Crystal & Symmetry & Theory & Remark & Formation energy per atom [eV/atom] \\
\hline
Ge1 La1 P1 Pd1 & P4/nmm & rev-vdW-DF2 & doubtful: it includes the strain energy of another functional's geometry & -1.0 \\
Cd2 Hg2 S1 Te3 & Cm & hybrid DFT (HSE06) & - & -0.4 \\